Simulation summary

Within DFT-PBE, the hafnium tantalum silicide HfTa₃Si₄ (space group Pmm2, orthorhombic) is found to have an electronic density of states near the Fermi level (within about 0.2 eV) of 0.408 states/eV per atom.

orthorhombic tridymite (silica) (space group C222₁, orthorhombic) (+4.5% strain applied along the [010] axis) was studied in DFT-r2SCAN, where its strain energy equals 6.989 meV per atom and its uniaxial tensile stress (negative in compression) equals 3.635 GPa.

Within DFT-r2SCAN, VNbN2 (space group P3m1) (at 10 GPa) is found to have a volume per atom of 11.0 Å³ per atom.

A sheet of VS₂ (vanadium disulfide) (uniaxial strain εyy = +1.5%, y in-plane and ⊥ shortest lattice vector) was studied in DFT (LDA), where its vacuum work function equals 6.15 eV.

Within DFT-r2SCAN, the Ir-Al compound Ir₃Al₄ (space group C2/m, monoclinic) (same cell size and shape as Ni₃Al₄) is found to have an electronic density of states near the Fermi level (within about 0.2 eV) of 0.358 states/eV per atom.

Within PET-MAD-S 1.6 (machine-learned potential), the cobalt nickel silicide CoNiSi₄ (space group C2/m, monoclinic) (+1.5% strain applied along the [001] axis) is found to have a strain energy of 1.861 meV per atom and a uniaxial tensile stress (negative in compression) of 3.199 GPa.

Within CHGNet 0.3.0 (machine-learned potential), RuCoNi (space group P21/m) is found to have a volume per atom of 12.0 Å³ per atom.

GeMgNSb (space group P3m1, trigonal) was studied in DFT-PBE, where its electronic density of states near the Fermi level (within about 0.2 eV) equals 0.084 states/eV per atom, its VRH shear modulus G equals 22.53 GPa, its VRH Young's modulus equals 58.67 GPa, its C11 equals 110.1 GPa, its C12 equals 32.72 GPa and its C13 equals 18.62 GPa.

the zirconium nitride Zr₃N₂ (space group R-3c, rhombohedral) was studied in DFT-PBE, where its electronic density of states near the Fermi level (within about 0.2 eV) equals 0.421 states/eV per atom.

Within DFT-PBEsol, Y2ScAlO6 (space group P-6m2) (+1% biaxial strain in the (0001) plane, other dimensions held) is found to have an average nearest-neighbor distance of 2.018 Å, a shortest bond length from Sc to its first coordination sphere of 2.046 Å and a maximum distance from Sc to its first-shell neighbors of 2.063 Å.

Within PBE+U, LiTl2VF6 (space group C2/c) is found to have a net spin moment of 0.00 Bohr magnetons per atom.

the barium lanthanum iron oxide Ba₂LaFe₃O₉ (space group P-3m1, trigonal) (+2% strain applied along the [11-20] axis) was studied in DFT-PBE, where its net spin moment equals 0.68 Bohr magnetons per atom.

the Mn-Co compound Mn₃Co₄ (space group R-3m, rhombohedral) (ε_biax = -3% in the (0001) plane) was studied in MEAM (force field), where its strain energy equals 21.53 meV per atom and its mean in-plane normal stress in the tension-positive convention equals -10.69 GPa.

FeB-type titanium monosilicide (space group Pnma, orthorhombic) (+1.5% strain applied along the [001] axis) was studied in DFT-PBE, where its volume per atom equals 15.0 Å³ per atom.

SeTe₃Zr₂ (space group P3m1, trigonal) was studied in rVV10, where its ρ equals 5.880 g cm⁻³, its average nearest-neighbor distance equals 2.882 Å, its cell parameter a equals 3.912 Å, its length of lattice vector c equals 27.45 Å and its average nearest-neighbor distance at the 6-coordinate Zr site equals 2.902 Å.

Within DFT (LDA), the zirconium platinum silicide ZrPtSi₂ (space group Pmn2₁, orthorhombic) (ε_biax = +3% in the (001) plane) is found to have a volume per atom of 15.8 Å³ per atom.

the titanium tantalum aluminum carbide Ti₃Ta₃Al₂C₄ (space group P-3m1, trigonal) was studied in DFT-PBE, where its electronic density of states near the Fermi level (within about 0.4 eV) equals 0.324 states/eV per atom.

Within DFT-PBE, a sheet of GeIn₂STe₃ is found to have a computed Eg of 0.00 eV.

Within PET-MAD-S 1.6+D3(BJ) (machine-learned potential), the scandium aluminum nitride Sc₃AlN₄ (space group R-3m, rhombohedral) (ε_biax = +1.5% in the (10-10) plane) is found to have a volume per atom of 10.6 Å³ per atom.

Within LAK, the molybdenum vanadium sulfide MoVS₄ (space group P-3m1, trigonal) (-1% strain applied along the [1-100] axis) is found to have a net spin moment of 0.16 Bohr magnetons per atom.

MnP-type iridium monosilicide was studied in LAK, where its electronic density of states near the Fermi level (within about 0.2 eV) equals 0.343 states/eV per atom.

the barium potassium sulfide BaK₂S₂ (space group P-3m1, trigonal) was studied in DFT-PBEsol, where its VRH shear modulus G equals 14.00 GPa, its VRH Young's modulus equals 36.07 GPa, its C11 equals 49.30 GPa, its C12 equals 20.74 GPa and its C13 equals 21.04 GPa.

the Sm-Gd compound SmGd (space group P6₃/mmc, hexagonal) was studied in MACE-MPA-0 (machine-learned potential), where its C44 equals 22.33 GPa, its Hill-averaged Poisson ratio equals 0.249, its longitudinal sound velocity vl (polycrystalline) equals 3.048 km s⁻¹, its aggregate shear-wave velocity VS equals 1.763 km s⁻¹ and its θD from elastic constants equals 181.3 K.

the zirconium chromium antimonide Zr₅CrSb₂ (space group I4/mcm, tetragonal) was studied in DFT-PBE, where its volume per atom equals 21.5 Å³ per atom.